{"formula": "(001) tetragonal Ce4FeCo3Si4 surface", "sg": "P-42m, tetragonal", "xc": "RPBE", "N adsorption energy (RPBE) [eV]": -1.16}
{"formula": "Nd2Ni2S", "sg": "R-3m", "case": "(01-15) surface", "xc": "RPBE", "N adsorption energy (RPBE) [eV]": -0.60}